[HSE06 on r²SCAN+rVV10 geometries] polar orthorhombic (Pca21) HfO2 with In on 6.25% of the cation sites and compensating vacancies on 1.56% of the O sites, (111) film at -2% biaxial strain, one quasi-random Hf30In2O63 cell (remark: not checked against measurements): computed E_gap (counting any defect levels) = 5.09 eV
[HSE06 on r²SCAN+rVV10 geometries] Gd-doped rocksalt Ga0.75Sc0.25N with 12.5% of the cation sites substituted, σ = 0, single SQS configuration, Ga30Sc12Gd6N48 (remark: this method missed its lab check; 4f levels left out): computed E_gap (counting any defect levels) = 2.63 eV